Calculated properties

compound  space group  system  method  remark  result
amorphous In2O3  -  In atom (bonded to 5 O; 3.98 Å from the defect) at interstitial H (charge +1; as a hydroxyl; nearest metals In at 2.6 Å, In at 2.8 Å, In at 2.9 Å, In at 3.2 Å and In at 3.3 Å)  DFT (r2SCAN)  not checked against measurements; a learned potential made the glass; without the cell's charged background, about 0.2 eV higher per unit of positive charge; with the core hole its sign may differ  initial-state In 1s binding-energy shift (relative to its element's mean in the defect-free film) -0.16 eV; initial-state In 1s binding-energy shift (relative to the same atom without the defect) 0.01 eV
SiI4 on Ru(0001) with every fcc hollow filled by H  -  coverage 0.99 per nm², reacted: split into SiI3 (on Ru) and I (on Ru), 1 I-Si bond opened  r2SCAN+rVV10  not checked against measurements; other products may be lower  reactive adsorption energy from the gas (negative if exothermic) -1.12 eV
porous organosilicate glass (SiCOH) with two methyl groups to three Si (modelled as Si27C18O45H54)  -  reaction Si-O + HBr → Si-Br + H-O of one molecule with one Si-O bond, at one 1.63 Å bond picked for a low product, with the attacked Si bonded to 3 O and 1 C, and the leaving O to 2 Si at an angle of 151° to the bond  r2SCAN+rVV10  barely checked against measurements; the glass is a bond-switching model; probably about 0.2 eV too low, to judge by coupled cluster on molecules  transition-state energy (relative to the free gas and the empty glass) 0.83 eV; activation barrier (from the molecule's lowest state beside the bond) 1.19 eV
loss of one H atom from adsorbed CH3CH(CH3)NCH2 to the Al/Ni-terminated NiAl(110) surface, leaving CH3CH(CH3)NCH* and H*  -  -  r2SCAN+rVV10//rev-vdW-DF2  not checked against measurements  reaction energy (each species adsorbed separately) -0.37 eV
F* + Si3H8* → HF* + SiH3SiH2SiH2* on Si-terminated Mo3Si(110)  -  -  RPBE//rev-vdW-DF2  not checked against measurements; an adsorbate has partly split  reaction energy (each species adsorbed separately) 0.88 eV
gas-phase dissociative electron attachment e⁻ + C6H5I → C6H4I⁻ (SMILES Ic1[c]cccc1) + H  -  parent molecule: iodobenzene  PBE0-D3(BJ)//ωB97X-D3(BJ)  not checked against measurements  thermochemical threshold energy at 0 K 2.98 eV
gas-phase dissociative electron attachment e⁻ + Se(NH2)(NEtMe) → Se(NEtMe)⁻ + NH2  -  -  B2GP-PLYP-D3(BJ)//ωB97X-D3(BJ)  not checked against measurements  thermochemical threshold energy at 0 K 0.72 eV
beta-Ga2O3  -  As-for-Ga substitution, 4i lattice site, nearest-neighbour shell of 6 O atoms, mean separation 2.00 Å  r2SCAN with HSE06 band edges  -  zero phonon line (hole capture at charge 0) 2.70 eV; relaxation energy (hole capture at charge 0) 1.08 eV; mean phonon energy (hole capture at charge 0) 66 meV; lower bound on the Huang Rhys factor (hole capture at charge 0) 16.2; classical barrier to nonradiative capture (hole capture at charge 0) 0.61 eV; emission width at 300 K (hole capture at charge 0) 0.68 eV
Si(100)-(2×1):H with one H per dimer atom  -  etch step (*O)2(*SiH)SiF + HF(g) + H2O(g) → (*O)(*SiH)SiF2 + *OH + H2O(g) (HF breaking the Si-O back bond, with H2O as the proton's relay; O inserted in two of its back bonds), lateral cell size: 1.18 nm²  transition-state theory on HSE06-D3(BJ)//r2SCAN+rVV10 with a ωB97M-V cluster correction  r2SCAN+rVV10 missed its lab check on barriers  log10 of the rate constant of crossing the barrier in s⁻¹ (from the adsorbed state, 25 °C) -0.9; log10 of the rate constant of crossing the barrier in s⁻¹ (from the adsorbed state, 250 °C) 4.4; log10 of the rate constant of crossing the barrier in s⁻¹ (from the adsorbed state, 600 °C) 7.1
periodic (111) heterostructure of alternating B1-phase MgO and CaO layers  -  period of 1 + 1 cation planes, relaxed to zero stress, R-3m, pseudocubic frame with a ≤ b ≤ c, mechanically clamped single-domain response at 0 K  DFT (LDA)  not checked against measurements; r2SCAN+rVV10 misses the rise in permittivity seen in real (Be,Mg)O films  permittivity between fields of ±1 MV/cm (normal to the layers) 12.7; polarization induced by 1 MV/cm (normal to the layers) 1.03 μC/cm²; energy density stored at 1 MV/cm (normal to the layers) 0.51 J/cm³
a shorted capacitor of wurtzite ZnO (0001) between Pt(111) electrodes  -  8 cation planes thick, fcc Pt strained to fit the film, abrupt single-domain model, at the interface that the polarization points toward  r2SCAN+rVV10  not checked against measurements  distance from the film's outermost cations to the electrode's first plane 2.33 Å; buckling of the electrode's first plane 0.08 Å; Bader charge of the nearer half of the electrode -2.49 e/nm²; mean Bader charge of the film's outermost O -1.23 e; greatest height of the film's O beyond its outermost cations -0.71 Å
elementary step AlH(CH3)F* → AlH(CH3)* + F* on the Al-terminated (110) surface of γ-TiAl  -  -  r2SCAN+rVV10//rev-vdW-DF2  this method puts whole depositions too far uphill; the slab's lower magnetic state isn't used  reaction energy (each species adsorbed separately) 0.42 eV
β-ZrF4 (-111) surface  -  reaction Zr* + 4 F* + 3 HCl(g) → Zr vacancy + ZrFCl3(g) + 3 HF(g) at a top Zr atom (originally bonded to 6 F), in-plane supercell area: 1.80 nm2  ωB97M-V//r2SCAN+rVV10  r2SCAN+rVV10 missed its lab check on which materials etch  overall reaction energy per atom removed 3.40 eV
orthorhombic TiAs2  Pnnm, No. 58  r2SCAN-relaxed structure, c < a < b  DFT (r2SCAN)  -  mean Fermi velocity 3.62 ×10⁵ m/s
amorphous In-Ga-Zn-O (In:Ga:Zn = 2:1:3)  -  O atom (bonded to 1 In and 3 Zn; 2.68 Å from the defect) at interstitial H (charge -1; as a hydroxyl; nearest metals Zn at 2.4 Å, Zn at 2.6 Å, In at 2.7 Å, In at 2.7 Å and Zn at 2.8 Å)  HSE06 on r2SCAN geometries  such values missed their lab check; a learned potential made the glass; it may ionize in a larger cell; metals trap two of the electrons, and in HSE06 such forms are almost never as stable as charge +1; includes a lasting rearrangement of the glass  quadrupole coupling C_Q of ¹⁷O 3.31 MHz
amorphous InGaZnO4 (quenching rate = 270 K/ps) with one O atom replaced by F  -  Fermi level at Ec, reference states 1/2 F2 and 1/2 O2, first shell of the O site before defect formation: Ga 1.90 Å, Zn 1.98 Å, Zn 2.05 Å, In 2.19 Å  DD-PBE0  a learned potential made the glass; not checked against measurements; one site in one model  formation energy (charge +1) -0.34 eV
the aqueous cleavage of the Si-Ge bond of SiH(OH)2-GeH3 (a cluster model of SiGe) by OH⁻  -  3 further explicit waters, etchant at 1 mol/L, associative path  LC-ωPBE-D3(BJ)/SMD//B3LYP-D4  this method missed its lab check; the change with temperature is unreliable; ωB97M-V's barriers for Ge and SiGe are far above those from measured etch rates  log10 of the Eyring rate per bond in s⁻¹ (80 °C, 1 mol/L of etchant) 4.8
bare W(110)  -  reaction Ru(tmm)(CO)3 → C7H5O3Ru* + H* (by C-H scission; Ru(tmm)(CO)3 = tricarbonyl(trimethylenemethane)ruthenium) at a full inhibitor layer of acetylacetone (enol) (bound by Hacac → C5H7O2* + ½ H2; 2.7 per nm²), 1.48 nm² cell, gas at 10 Pa  transition-state theory on r2SCAN+rVV10  not checked against measurements; assumes that the H is carried off; from a constrained structure, not a true saddle; the top may be a constrained point on the way into the layer; with estimated vibrations  log10 of the net rate per site in s⁻¹, ignoring competing reactions (150 °C) -28.0; log10 of the net rate per site in s⁻¹, ignoring competing reactions (250 °C) -23.4; log10 of the net rate per site in s⁻¹, ignoring competing reactions (350 °C) -20.2
WH4⁻ formation by electron attachment to gas-phase WH5 with loss of a neutral hydrogen atom  -  -  PBE0-D3(BJ)//ωB97X-D3(BJ)  not checked against measurements  thermochemical threshold energy at 0 K 1.32 eV
the aqueous cleavage of the Ge-Si bond of GeF3-SiH3 (a cluster model of SiGe) by OH⁻  -  3 further explicit waters, etchant at 1 mol/L, associative path  DLPNO-CCSD(T)/CBS//B3LYP-D4 plus ωB97M-V/SMD solvation  this method missed its lab check; the change with temperature is unreliable; ωB97M-V's barriers for Ge and SiGe are far above those from measured etch rates  log10 of the Eyring rate per bond in s⁻¹ (80 °C, 1 mol/L of etchant) -12.1
hydroxylated monoclinic ZrO2(-111) facet bearing 4.5 bridging OH groups per square nanometer  -  bis(ethylcyclopentadienyl)ruthenium adsorbed on a full inhibitor layer of trimethoxy(propyl)silane (bound by Si(nPr)(OMe)3 + H* → SiC5H13O2* + CH4O; 2.3 per nm²), less one molecule per cell,, supercell area 1.33 nm², p_gas = 10 Pa  transition-state theory on r2SCAN+rVV10  not checked against measurements; with estimated vibrations  log10 of the equilibrium fractional coverage by the intact molecule, ignoring reactions (250 °C) -3.7
amorphous Al2O3 film surface with an areal OH density of 7.2/nm²  -  reaction [C6H13S]* + Mo(CO)6 → [C6H13S]Mo(CO)5* + CO at a full inhibitor layer of hexanethiol (bound by HexSH + OH* → C6H13S* + H2O; 4.5 per nm²), 1.11 nm² periodic slab model  r2SCAN+rVV10  not checked against measurements; one patch of a glass that a learned potential made; the slab has a lower form  reaction energy (from the separated reactants to the adsorbed products) 1.20 eV; reaction energy (from the separated reactants to the separated products) 1.21 eV
a-InGaZnO (In:Ga:Zn = 2:1:1) with one O atom replaced by F  -  O site originally coordinated by two Ga (1.86, 1.88 Å), Zn (2.10 Å) and In (2.14 Å), EF at the CBM, referenced to ½F2 and ½O2  HSE06 (relaxed in HSE06)  a learned potential made the glass; not checked against measurements; one site in one model; includes a lasting rearrangement of the glass  formation energy (charge -1) 2.84 eV
gaseous SnS2⁻  -  doublet, anion of: tin disulfide  ωB97X-D3(BJ)  -  harmonic wavenumber (mode 1 of 3 in ascending order) 124 cm-1; harmonic wavenumber (mode 2 of 3 in ascending order) 407 cm-1; harmonic wavenumber (mode 3 of 3 in ascending order) 435 cm-1